LAK on r2SCAN geometries gives an O atom (bonded to 1 In and 3 Zn; 3.31 Å from the defect) at an O vacancy holding two H (charge +2; as one H on metal and a hydroxyl; the missing O was bonded to 1 In, 1 Ga and 2 Zn; nearest metals Ga at 1.8 Å, In at 2.1 Å, Zn at 2.4 Å, Zn at 2.5 Å and In at 3.5 Å) in amorphous InGaZnO₄ cooled from the melt at 270 K/ps (remark: such values missed their lab check; a learned potential made the glass) a ¹⁷O QCC (C_Q) of 2.59 MHz.